[r2SCAN] FeNi7 (space group Fm-3m), interstitial Si (remark: with the framework broken): interstitial silicon binding energy = -2.47 eV
[r²SCAN+rVV10] GaAgGe₂Se₆ (space group Cc, #9), (010) surface (remark: perhaps lowered by a distortion): E_surf = 0.54 J m-2
[r2SCAN] Bi₂Ag₃Cs₃ (space group R3̄m, #166): computed smallest direct gap = 1.64 eV, computed band gap including spin-orbit coupling = 1.22 eV
[r2SCAN] Sc3TiO6 (space group R-3): enthalpy of formation = -3.66 eV per atom
[r2SCAN] Zr5BBi3 (space group P63/mcm): magnetic moment = 0.00 Bohr magnetons per atom
[the study of a defect (r²SCAN, against HSE06's band edges)] AlGaCu₂S₄ (space group I4̄, #82), interstitial H atom (Hᵢ): formation energy of the defect with the Fermi level at mid-gap, under growth conditions that favour it = 2.19 eV
[the study of doping limits (r²SCAN, against HSE06's band edges)] Cu2MgSiSe4 (space group Pmn21): upper limit of the Fermi level under n-type doping, measured down from the CBM = 1.26 eV, p-type pinning energy relative to the VBM = 0.09 eV
[PBEsol] AlMo₂TiC₂ (space group P6₃/mmc, #194): mean atomic volume = 11.9 Å³/atom
[r²SCAN+rVV10] HgPbO₂ (space group R3̄m, #166), (112̄0) surface, atoms: as cut, against: Si: ionisation potential from a semi-local functional = 4.70 eV, electron affinity χ from a semilocal functional = 3.40 eV
[r2SCAN] PdCa₂Ge₃ (space group P6/mmm, #191): bulk modulus K = 66 GPa
[HSE06+D3] In8As7P (space group F-43m): enthalpy of formation = -0.28 eV per atom
[r²SCANh] Sc₁₁Bi₁₂YO₄₈ (space group C2, #5): enthalpy of formation = -2.13 eV per atom
[r²SCAN+rVV10] Hf2VTe2 (space group I4/mmm), no spin: mean atomic volume = 23.1 Å³/atom
[derived from HSE06, and from the study of doping limits (r²SCAN, against HSE06's band edges)] chalcopyrite AGSe: width of the Fermi-level window between the doping limits = 1.38 eV
[r2SCAN] Fe3CoB4 (space group Pm): computed band gap E_g = 0.00 eV
[r2SCAN] CdCu₂SiTeS₃ (space group Cm, #8), (001) surface (remark: may be polar): E_surf = 0.83 J m-2